DFT results

gaseous MgCpPh⁻, doublet, anion of: (cyclopentadienyl)(phenyl)magnesium | ωB97X-D3(BJ) | zero point energy (ZPE) 4.713 eV
gaseous Co(MeCp)(C4H6), name: (butadiene)(methylcyclopentadienyl)cobalt | ωB97X-D3(BJ) | zero point energy (ZPE) 5.523 eV
gaseous CoH(iPr-amd)⁻, triplet, anion of: (N,N'-diisopropylacetamidinato)hydridocobalt | ωB97X-D3(BJ) | zero point energy (ZPE) 6.761 eV
gaseous SeCl(OtBu)⁻, doublet, anion of: (tert-butoxo)chloroselenium | ωB97X-D3(BJ) | zero point energy (ZPE) 3.433 eV
gaseous La(NH2)(OEt)2⁻, doublet, anion of: amidodiethoxolanthanum | ωB97X-D3(BJ) | zero point energy (ZPE) 4.378 eV
gaseous AsMe2(NHtBu), name: (tert-butylamino)dimethylarsine | ωB97X-D3(BJ) | zero point energy (ZPE) 5.818 eV